With PBE0-D3(BJ)//ωB97X-D3(BJ), we obtain for Hf–NH₃ bond cleavage in gas-phase Hf(NH₃) (remark: not checked against measurements; an atom's spin-orbit lowering may be too small) a bond dissociation energy at 0 K of 0.66 eV. With ωB97M-V//ωB97X-D3(BJ), we obtain for the gas-phase dissociation SiMe2(NC4H8) → SiMe(NC4H8) + CH3 (ligand: pyrrolidino) (remark: not checked against measurements) a bond dissociation energy at 0 K of 1.94 eV. With PBE0-D3(BJ)//ωB97X-D3(BJ), we obtain for AlCl₂(OH) → AlCl(OH) + Cl (gas phase) (remark: not checked against measurements) a bond dissociation energy at 0 K of 4.88 eV. With B2GP-PLYP-D3(BJ)//ωB97X-D3(BJ), we obtain for the gas-phase dissociation AsH(NMe2) → As(NMe2) + H (remark: not checked against measurements; a ground state's spin is unsure) a bond dissociation energy at 0 K of 2.84 eV. Calculations on the gas-phase dissociation MoCp2F → MoCpF + Cp with PBE0-D3(BJ)//ωB97X-D3(BJ) (remark: not checked against measurements) yield a bond dissociation energy at 0 K of 3.28 eV. Calculations on ZnCl₂(PH₃) → ZnCl(PH₃) + Cl (gas phase) with r2SCAN-D4//ωB97X-D3(BJ) (remark: not checked against measurements) yield a bond dissociation energy at 0 K of 4.50 eV. Calculations on the gas-phase dissociation LaCl2(NHMe) → LaCl2 + NHMe with PBE0-D3(BJ)//ωB97X-D3(BJ) (remark: not checked against measurements) yield a bond dissociation energy at 0 K of 3.79 eV. With B2GP-PLYP-D3(BJ)//ωB97X-D3(BJ), we obtain for Au–C₂H₄ bond cleavage in gas-phase Au(C₂H₄) (remark: not checked against measurements) a bond dissociation energy at 0 K of 0.55 eV.